{"compound": "tetragonal Y2MgNi2", "space_group": "P4/mbm, #127", "method": "r2SCAN", "formation enthalpy [eV per atom]": -0.32}
{"compound": "tetragonal Li2PdH4", "space_group": "I4/mmm, #139", "method": "r²SCAN+rVV10", "mass density [g/cm3]": 3.20, "signed distance to the hull of all other phases (positive above) [meV per atom]": 24, "cohesive energy [eV per atom]": 2.77}
{"compound": "monoclinic Zr(SeO3)2 (zirconium selenite)", "space_group": "P21, #4", "method": "r2SCAN", "calculated minimum vertical gap between the valence and conduction bands [eV]": 4.71}
{"compound": "orthorhombic BPN2", "space_group": "Pmn21, #31", "system": "temperature: 300, bands: hse06, carriers: holes, doping: 19", "method": "perturbation theory (r²SCAN)", "clamped-ion permittivity ε_∞ used for AMSET transport calculations": 5.3}